Computed values

Crystal, System, Functional, Remark, Binding energy Eb of the zinc 2p3/2 level with respect to the vacuum level of the surface without adsorbates (calibrated to one measured line) [eV]
a-InGaZnO₄ with OH coverage of 6.9 nm⁻², "Zn atom (bonded to 2 Cl, and to 2 O of the surface) of intact adsorbed ZnCl2, surface concentration Γ = 0.86 nm⁻²", HSE06 ΔSCF on r²SCAN+rVV10 geometries, "its lab check passed, but had no case like this; one small patch, and a learned potential made the glass; the surface is metastable, as it has a lower form; its calibration, in a metal, may not carry over; a bond of the surface opens", 1027.19